{"compound": "bare Mo(110) slab", "system": "reaction MoO2Cl2 → MoO2Cl* + Cl* at a full inhibitor layer of 1,2,4-triazole (bound by triazole → C2H3N3*; 2.6 per nm²), 1.54 nm² surface unit cell", "method": "r2SCAN+rVV10", "Bader charge of the reacting Cl atom at the transition state [e]": -0.64}